Computed values

Task: estimate the DFT-PBEsol result for trigonal RbMoSeO6 (space group P312).
Answer: E_form -1.46 eV/atom